Crystal	Space group	System	Theory	Wire-grid ER (225 nm) [dB]	Transmittance of the wire-grid polarizer at 225 nm [%]
tetragonal SrC2	I4/mmm	gap: HSE06, wavelength: 225, period: 100, width: 30, height: 150	Meep, on r²SCAN with the gap of HSE06	7.8	70